1. ZrAuAl (P63mc, hexagonal), constrained to the ZrAuGa lattice: r2SCAN meta-GGA mean NN distance 2.669 Å, avg. NN distance at the Al site (10 neighbors) 2.879 Å